Computed values

Compound, Space group, Method, Remark, ΔHf [eV per atom]
cubic Cs2F6FeIn, "Fm-3m, cubic", PBE+U, -, -2.72
rhombohedral KLiS6Ta2, "R3, rhombohedral", MACE-MPA-0 (machine-learned potential), -, -0.93
orthorhombic Cd2FeNiO5, "Ima2, orthorhombic", PBE+U, -, -1.27
orthorhombic CoO4V, "Cmmm, orthorhombic", PBEsol, doubtful: it includes the strain energy of another functional's geometry, -1.80
monoclinic AlGa2In3P6, "Cm, monoclinic", r2SCAN, -, -0.46
monoclinic CrSi2V, "P2_1, monoclinic", PET-OMat-S (machine-learned potential), -, -0.36
CuInO2, P3m1, PBEsol, -, -0.90
trigonal Au3In, "P-3m1, trigonal", rVV10, doubtful: it includes the strain energy of another functional's geometry, 0.04
monoclinic Co3GeRuSi, "Pm, monoclinic", r2SCAN, doubtful: it includes the strain energy of another functional's geometry, -0.14
PrNiIn4, Cmcm, PBE, -, -0.37
orthorhombic InSn, "Cmme, orthorhombic", r2SCAN, -, 0.11
tetragonal Fe2MnNi2, "I4mm, tetragonal", PBEsol, doubtful, 0.00
orthorhombic Co2MoNbSi2, "Pmn2_1, orthorhombic", PBE, -, -0.62
Ca2CuS3, P-6, PBE, -, -1.08
monoclinic GeNbSi3Ti3, "Pm, monoclinic", PBEsol, -, -0.54
NaLiFe2Sb2, P4mm, MACE-MPA-0 (machine-learned potential), -, -0.12